Q: What does PBEsol give for the point defect Nb_Si in 4H-silicon carbide (4H, site Si_k, q = -1, 2S = 2) (remark: rough, as its electronic state depends on the k-points; sensitive to a small gap between the defect's levels)?
A: The on-site spring constant k_min of niobium in the most compliant direction is 12.4 eV/Å², the intermediate principal value of the onsite force-constant tensor Φii of the niobium atom is 26.9 eV/Å² and the Nb self-force constant along the stiffest principal axis is 26.9 eV/Å².